one-shot HSE06 on r2SCAN+rVV10 orbitals and geometries predicts that an unsupported 5-cation-layer (111) slab cleaved from ferroelectric o-HfO2 (Pca21) (P ∥ c, 1×2 cell, 1 O²⁻ moved (P− face → P+ face) per 90 Å²) (remark: not checked against measurements) has a per-pair energy of adding charges to the surfaces of the bare film (negative means energetically favourable) of -0.706 eV and an ionisation potential shift relative to the clean slab (measured from the bulk valence band maximum, averaged over the two faces) of 0.02 eV.
LDA on r2SCAN+rVV10 geometries gives an unsupported 6-cation-layer (001) slab cleaved from ferroelectric o-Hf0.5Zr0.5O2 (Pca21) (1×2 slab, polar along c, layer-by-layer Hf/Zr ordering, each 53 Å² cell carrying 2 added OH⁻ on its positive face and as many H⁺ on its negative face) (remark: not checked against measurements; rough, as the bare film leaves this phase) a formation energy per pair of surface charges from the clean film and H2O (negative when energetically favoured) of -1.589 eV.